r2SCAN predicts that Ag12 Ga5 Sr2 (R-3m) has a distance between nearest gallium atoms of 2.55 Å, an Ag–Ga nearest-neighbor distance of 2.74 Å and a Sr–Ag nearest-neighbor distance of 3.37 Å.

r2SCAN predicts that Ba1 Cu2 (P6/mmm) has a distance between nearest copper atoms of 2.52 Å and a Ba–Cu nearest-neighbor distance of 3.37 Å.

r2SCAN predicts that Cr1 In1 Pd6 (P4/mmm) has a Cr–Pd nearest-neighbor distance of 2.75 Å, a distance between nearest palladium atoms of 2.75 Å and a Pd–In nearest-neighbor distance of 2.79 Å.

r2SCAN gives W6B4C (Pbam) a distance between nearest boron atoms of 1.87 Å, a W–C nearest-neighbor distance of 2.08 Å and a W–B nearest-neighbor distance of 2.31 Å.

r2SCAN+rVV10 predicts that Ba3 La2 Sr1 Te6 (C2/m) has a La–Te nearest-neighbor distance of 3.27 Å, a Sr–Te nearest-neighbor distance of 3.31 Å and a Ba–Te nearest-neighbor distance of 3.44 Å.

r2SCAN gives Cu1 Pt9 Zr2 (P4/mmm) a Pt–Cu nearest-neighbor distance of 2.75 Å, a distance between nearest platinum atoms of 2.75 Å and a Zr–Pt nearest-neighbor distance of 2.78 Å.

r2SCAN+rVV10 gives InSBr (P21/c) an In–S nearest-neighbor distance of 2.50 Å and an In–Br nearest-neighbor distance of 2.79 Å.

r2SCAN predicts that Au1 Mg2 Pd4 Te1 (R-3m) has a Mg–Pd nearest-neighbor distance of 2.66 Å, a Pd–Te nearest-neighbor distance of 2.75 Å and a Pd–Au nearest-neighbor distance of 2.80 Å.

r2SCAN+rVV10 predicts that Br1 Cl1 Rh2 S2 (Cm) has a Rh–S nearest-neighbor distance of 2.28 Å, a Rh–Cl nearest-neighbor distance of 2.50 Å and a Rh–Br nearest-neighbor distance of 2.59 Å.

r2SCAN predicts that Mo1 Nb3 Ta2 (Cmmm) has a Nb–Mo nearest-neighbor distance of 2.79 Å and a Ta–Nb nearest-neighbor distance of 2.82 Å.

r2SCAN predicts that Ir1 Pd1 Zn6 (Pmm2) has a distance between nearest zinc atoms of 2.56 Å, an Ir–Zn nearest-neighbor distance of 2.60 Å and a Pd–Zn nearest-neighbor distance of 2.63 Å.

r2SCAN gives Cu3 F12 K4 Na1 (Im-3m) a Cu–F nearest-neighbor distance of 1.86 Å, a Na–F nearest-neighbor distance of 2.19 Å and a K–F nearest-neighbor distance of 2.87 Å.